DFT results

Formula & Functional & Remark & Bond dissociation energy at 0 K [eV] \\
\hline
the gas-phase dissociation Si(NMe2)3(OiPr) → Si(NMe2)2(OiPr) + NMe2 & PBE0-D3(BJ)//ωB97X-D3(BJ) & not checked against measurements & 4.06 \\